DFT results

- In2Ga2N3Sb in Amm2: PET-MAD-S 1.6 (machine-learned potential) wavenumber of the lowest-lying optical phonon at the Brillouin zone centre (negative if imaginary) 58.24 1/cm
- CdHgS2 in I-42d, +0.5% (100) biaxial strain: HSE wavenumber of the lowest-lying optical phonon at the Brillouin zone centre (negative if imaginary) 35.21 1/cm